When Zn9S8 in Imm2 is calculated with DFT-r2SCAN, the magnetization M is 0.00 Bohr magnetons per atom.
We ran RPBE on orthorhombic Re23OsAl24Si24 (rhenium osmium aluminum silicide) in Amm2, no. 38 (compare: mixture) and found that its RPBE equilibrium volume is 13.90 Å3/atom and its RPBE enthalpy of formation ΔHf at 0 K is -0.402 eV per atom.
When tetragonal LaNiIrAs2 (lanthanum nickel iridium arsenide) in P4/nmm, no. 129 is calculated with DFT-r2SCAN, the volume per atom is 17.6 Å3/atom.
We ran DFT-r2SCAN on a neutral oxygen-site vacancy (V_O) in cubic Cu6MgO8 (copper magnesium oxide) in Fm-3m, no. 225 and found that its net magnetic moment of the vacancy supercell relative to the pristine supercell is -0.71 μB.
We ran r²SCAN+rVV10 on hexagonal In4AsP3 in P63mc, no. 186 and found that its magnetization M is 0.00 Bohr magnetons per atom.
When hexagonal Tl2S (thallium sulfide) in P63/mmc, no. 194 is calculated with r²SCAN+rVV10, the volumetric mass density is 8.01 g cm⁻³, the energy relative to competing phases is 25 meV atom⁻¹ and the E_coh per atom is 2.99 eV per atom. In the lab, Tl2S (R-3) shows a density of 8.39 g/cm³ (298 K) and a cohesive energy of 2.52 eV per atom (heats of formation).
When rhombohedral NaBa3NbO6 (sodium barium niobium oxide) in R-3c, no. 167 is calculated with DFT-r2SCAN, the EST (hole) is 0.68 eV and the hole polaron level depth (ε_pol − E_VBM) is 1.92 eV.
We ran DFT-r2SCAN on FeCo7Al17Ge3 in Amm2 (remark: the magnetic order is undecided) and found that its largest atomic magnetic moment is 0.67 μB, its net magnetization is 0.04 T, its magnitude of the spin polarization at the Fermi level is 39 % and its energy by which FM order is favored over the best competing order is 6 meV per magnetic atom.
When NdTaO4 in P21/c is calculated with DFT-r2SCAN, the ΔEf is -3.48 eV per atom.
When Ca2CdS3 in P-3m1 is calculated with DFT-r2SCAN, the optical dielectric constant calculated with r2SCAN is 5.30.
We ran RPBE on the (001) facet of monoclinic TlRh2O4 (thallium rhodium oxide) in P21/m, no. 11 (remark: relaxed again to a volume 8% larger than its try's) and found that its OH adsorption energy (RPBE) is 1.59 eV.
When orthorhombic ZnBeS2 (zinc beryllium sulfide) in Pmc21, no. 26 is calculated with r²SCAN+rVV10, the shear modulus is 48 GPa and the E-modulus is 122 GPa.